Calculated properties

With G₀W₀@r2SCAN (with r2SCAN's spin-orbit coupling added), we obtain for ordered Mg0.5Cd0.25Zn0.25Te (space group I-42m) a calculated smallest direct gap from G0W0 with spin-orbit coupling of 2.69 eV and a calculated ΔE_g (direct minus fundamental, SOC-corrected G0W0) of 0.00 eV.